Task: estimate the r2SCAN+rVV10 result for Nd2AgSe in R-3m.
Answer: enthalpy of formation -1.11 eV per atom

Q: What does r2SCAN+rVV10 give for Ba2InI in Cmcm?
A: The enthalpy of formation is -1.08 eV per atom.

Task: estimate the G₀W₀@r2SCAN (with r2SCAN's spin-orbit coupling added) result for Ba3Sr4O7 in Immm.
Answer: theoretical smallest direct gap from G0W0 with spin-orbit coupling 4.47 eV and lowest direct bandgap relative to the fundamental bandgap (one-shot GW with spin-orbit interaction) 0.02 eV

Q: What does the study of adsorption in the RPA (on RPBE's orbitals and structures) give for the (001) La3Rh4P4 surface in Immm?
A: The RPA energy of atop CO relative to its most stable non-atop site is -0.57 eV.

Task: estimate the r2SCAN result for KNbWO6 in Ima2.
Answer: theoretical band gap E_g 3.68 eV

Q: What does r2SCAN give for PdAl4Si in R-3m?
A: The average volume per atom is 17.4 Å^3/atom.

Q: What does r2SCAN give for MnCo5Ge2 in I4/mmm?
A: The bulk modulus is 169 GPa.

Task: estimate the r2SCAN result for the (114) Ba2Fe2OS2F2 surface in I4/mmm.
Answer: surface formation energy 0.58 J m-2

Q: What does r2SCAN give for Zn35MnO36 in P3m1?
A: The electron effective mass in the lightest direction is 0.20 mₑ, the largest principal value of the conduction-band effective mass tensor is 0.20 mₑ, the CB to CB+1 separation ΔE at the CBM k-point is 2.67 eV, the smallest vertical gap to the next band up among states near the conduction band edge is 2.25 eV, the energy of the lowest opposite-spin conduction state above the conduction band minimum is 0.04 eV and the lowest hole effective mass in any crystal direction is 6.57 mₑ.

Task: estimate the r2SCAN result for MoSi2-type Zr2Pd in I4/mmm.
Answer: Wulff shape elongation 1, flatness of the equilibrium crystal shape 1.15, weighted surface energy γ̄ (Wulff shape) 1.70 J m-2, formation energy of a 5 nm nanoparticle -0.219 eV per atom and Wadell sphericity of the Wulff polyhedron 0.94

Q: What does r2SCAN+rVV10 give for the (10-10) surface of Pd20Sb7 in R-3?
A: The surface formation energy is 1.55 J m-2.

Task: estimate the r2SCAN result for ZrNbB3 in Cmcm.
Answer: net magnetization 0.00 Bohr magnetons per atom

Q: What does HSE06 with spin-orbit coupling where it matters, at 300 K give for ordered Ba0.5Sr0.5O in R-3m?
A: The conduction-band DOS effective mass from HSE06 is 1.20 mₑ.

Task: estimate the r2SCAN result for Co12Al36C in Cm (no spin).
Answer: average volume per atom 13.9 Å^3/atom

Task: estimate the r2SCAN+rVV10 result for BiScS2 in P21/m.
Answer: ρ 5.37 g cm⁻³, energy above the convex hull of competing phases 47 meV per atom, atomization energy per atom 4.66 eV per atom and density of states at the Fermi level 0.14 per eV per atom

Q: What does r2SCAN+rVV10 give for the (110) cubic BaZrO3 surface in Pm-3m?
A: The surface formation energy is 1.56 J m-2.

Q: What does the study of a defect (r2SCAN, against HSE06's band edges) give for interstitial S in ordered Ga0.5Al1.5O3 in P-1?
A: The E_form (mid-gap Fermi level, growth conditions favoring the defect) is 5.44 eV and the interstitial formation energy at mid-gap (elemental reference) is 5.44 eV.

Task: estimate the r2SCAN+rVV10 result for Y2OsC2 in Pnma.
Answer: surface energy for the energetically favored orientation and termination 1.56 J m-2 and Φ (lowest-energy face, lowest-energy termination) 3.51 eV

Task: estimate the r2SCAN result for the (116) surface of CuIn2AsTe2 in I-4m2.
Answer: surface formation energy 0.42 J m-2

Q: What does r2SCAN give for Sc2NH in P3m1 (remark: the magnetic order is undecided)?
A: The net magnetization is 0.17 Bohr magnetons per atom.

Q: What does r2SCAN give for the (130) BaPt2Ga3 surface in Cmcm?
A: The vacuum work function is 3.24 eV.

Task: estimate the r2SCAN result for the (0001) Mg2SbN surface in P63/mmc (remark: on the Mg side of (0001), nearest to Mg).
Answer: ΔE‡_diss from H2(g) (r²SCAN) 1.137 eV, E_ads(dissociated H2, adjacent fragments, r2SCAN) -0.19 eV and transition-state energy E_TS for dissociative adsorption of H2 (r²SCAN) 1.14 eV

Task: estimate the r2SCAN result for BeGeP2 in I-42d.
Answer: average volume per atom 17.5 Å^3/atom

Task: estimate the r2SCAN result for Pb7CuTi8O24 in P4mm (remark: the magnetic order is undecided).
Answer: maximum on-site magnetic moment 0.62 μ_B, magnetization 0.02 T and ferromagnetic stabilization energy relative to the lowest competing magnetic order 0.0 meV per magnetic atom

Task: estimate the r2SCAN, against HSE06's band edges result for substitutional Al on the Si site in Cd2SnSiP4 in I-4.
Answer: donor level below the CBM 1.78 eV, acceptor ionization energy 0.18 eV and distance of the deepest charge transition level from the closer band edge 0.18 eV

Task: estimate the PBEsol result for CuGe2As3 in Cc (remark: 26% if the elements aren't told apart).
Answer: Wulff area fraction of the main facet family 15 %

Q: What does r2SCAN+U+rVV10 give for Cs2MnCl5 in P4/mmm?
A: The maximum on-site magnetic moment is 3.77 μ_B, the magnetization is 0.00 T and the ferromagnetic stabilization energy relative to the lowest competing magnetic order is -47 meV per magnetic atom.

Q: What does HSE06+D3 give for Zn4Te3Se in Pmm2?
A: The theoretical band gap E_g is 2.11 eV.

Q: What does HSE06 give for LaTiSbO6 in P312?
A: The theoretical band gap E_g is 4.69 eV.

Task: estimate the HSE06 result for ordered Ge0.5Si0.5O2 in P3121.
Answer: enthalpy of formation -2.29 eV per atom

Task: estimate the r2SCAN result for full-Heusler Pd2TiSn.
Answer: ρ 9.52 g cm⁻³, energy above the convex hull of competing phases 25 meV per atom, atomization energy per atom 4.62 eV per atom and density of states at the Fermi level 0.57 per eV per atom

Task: estimate the r2SCAN result for BeCdSn2P4 in I-4.
Answer: bulk modulus 72 GPa